Simulation summary

* Ag$_{4}$Al$_{2}$Mg (R$\bar{3}$m): PBEsol D(E) averaged from about 0.4 eV below to about 0.4 eV above E$_{F}$ 0.269 states/eV per atom
* MgAg2AsS4 (I-4): r2SCAN+SOC D(E) averaged from about 0.4 eV below to about 0.4 eV above E$_{F}$ 0.308 states/eV per atom